{"compound": "α-cristobalite SiO₂(101) slab bearing 4.9 single silanols (≡Si-OH) per square nanometer of surface", "system": "band of the O-H stretch of hydrogen-bonded OH bonded to Si (one mode per cell) at the reacting site after the step O-Hf(C5H5)(OH)2* + H2O → O-Hf(OH)3* + CpH (earlier: HfCp(NMe2)3 binds at O-H and loses NMe2 as HNMe2, then H2O replaces the grafted group's NMe2 with OH, releasing HNMe2 (twice)), cell covering 1.6 square nanometres", "method": "rev-vdW-DF2", "remark": "not checked against measurements; the product may have lower forms", "IIR per cell (E ⊥ surface) [km/mol]": 430}